{"compound": "ordered Hf₀.₅Ti₀.₅Ru", "space_group": "Fm-3m", "method": "DFT-r2SCAN", "mean Hf Bader volume [Å^3]": 12.4, "mean Ti Bader volume [Å^3]": 9.6, "mean Ru Bader volume [Å^3]": 20.4}
{"compound": "Au₄In₉Sr₁₁", "space_group": "Cmmm", "method": "DFT-r2SCAN", "mean Sr Bader volume [Å^3]": 21.1, "mean Au Bader volume [Å^3]": 33.3, "mean In Bader volume [Å^3]": 41.0}
{"compound": "GeRu₅Si₂Y₂", "space_group": "P4/mbm", "method": "DFT-r2SCAN", "mean Y Bader volume [Å^3]": 13.5, "mean Ru Bader volume [Å^3]": 18.7, "mean Ge Bader volume [Å^3]": 15.2, "mean Si Bader volume [Å^3]": 10.6}
{"compound": "Ti2MnFeIr2Al2", "space_group": "P-4m2", "method": "DFT-r2SCAN", "mean Ti Bader volume [Å^3]": 9.2, "mean Mn Bader volume [Å^3]": 13.4, "mean Fe Bader volume [Å^3]": 14.1, "mean Ir Bader volume [Å^3]": 26.6, "mean Al Bader volume [Å^3]": 6.2}